Computed values

formula & space group & system & method & electron affinity χ [eV] & experimental value \\
\hline
monoclinic zirconia & P2_1/c & (110)-oriented surface, 10.9 Å thick film & HISS & 1.40 & ZrO2 (phase not stated): electron affinity = 2.5 eV \\
NaYTl2Cl6 & R-3 & (11-20) surface, 3.8 Å film & DFT (PBEsol) & 3.40 & - \\
BiNbO4 & Cmc21 & (110) surface, 3.8 Å film & MS2 & 3.85 & - \\
YAgSnTe3 & P2_1/m & (010)-oriented surface, 8.5 Å thick film & DFT (LDA) & 4.59 & - \\
Ba2CaB2S6 & C2/m & (100) surface, 14.9 Å film & MS-PBEl & 1.87 & - \\
SiSbSe3 & - & two-dimensional (2D) nanosheet & DFT (r2SCAN) & 4.21 & - \\
KMnSbI6 & P312 & (11-20)-oriented surface, 7.6 Å thick film & HISS & 3.67 & - \\
double perovskite Ca2NiWO6 & - & (010)-oriented surface, 11.0 Å thick film & DFT (r2SCAN) & 3.91 & - \\